Task: estimate the DFT (PBEsol) result for 4H-SiC (#186) (+0.8% [1-100] uniaxial strain).
Answer: strain energy 0.960 meV per atom and σ_uniaxial (tensile > 0) 3.699 GPa

Task: estimate the EAM (force field) result for Ta2W2Mo (Fmm2) (-1.6% uniaxial strain along [001]).
Answer: strain energy 3.857 meV per atom and σ_uniaxial (tensile > 0) -4.619 GPa

Q: What does DFT (PBE) give for ordered Ta0.5Nb0.5N (#25) ((001) in-plane biaxial strain of +1%)?
A: The strain energy is 4.872 meV per atom and the average in-plane stress (σxx + σyy)/2 (tensile > 0) is 7.109 GPa.

Task: estimate the r2SCAN meta-GGA result for ordered CdSe0.75Te0.25 (#156) (uniaxially strained by +3% along [0001], zero transverse strain).
Answer: strain energy 6.467 meV per atom and σ_uniaxial (tensile > 0) 2.248 GPa

Q: What does rigid-ion Morse (force field) give for ZnGeO3 ilmenite (-1% [1-100] uniaxial strain)?
A: The strain energy is 0.960 meV per atom and the σ_uniaxial (tensile > 0) is -3.169 GPa.

Q: What does PET-OMat-S (machine-learned potential) give for TaSi3C2Ge2 (Pm) (+1.6% uniaxial strain along [100])?
A: The strain energy is 2.504 meV per atom and the σ_uniaxial (tensile > 0) is 3.359 GPa.

Q: What does DFT (PBEsol) give for ordered GaP0.75Sb0.25 (#38) (uniaxially strained by +1.5% along [100], zero transverse strain)?
A: The strain energy is 2.065 meV per atom and the σ_uniaxial (tensile > 0) is 2.009 GPa.

Task: estimate the r2SCAN+rVV10 result for Al3AsSb2 (#156) (+3% shear deformation between [0001] and [1-100]).
Answer: strain energy 2.401 meV per atom and σ_shear 0.954 GPa